DFT (r2SCAN) gives P on Se's site next to a vacancy of Se in 2H-WSe2 in P63/mmc (2H polytype, at the measured lattice, charge -1) (remark: such values missed their lab check, which had only other elements) an initial-state Se 3d binding-energy shift from the perfect crystal (one atom 3.8 Å from the defect's centre) of -0.50 eV, an initial-state W 4f binding-energy shift from the perfect crystal (one atom 3.8 Å from the defect's centre) of -0.58 eV, an initial-state Se 3d binding-energy shift from the perfect crystal (mean over 2 atoms 4.2 Å from the defect's centre) of -0.29 eV, an initial-state Se 3d binding-energy shift from the perfect crystal (mean over 2 atoms 4.3 Å from the defect's centre) of -0.36 eV, an initial-state Se 3d binding-energy shift from the perfect crystal (one atom 4.8 Å from the defect's centre) of -0.28 eV and an initial-state Se 3d binding-energy shift from the perfect crystal (one atom 4.9 Å from the defect's centre) of -0.36 eV.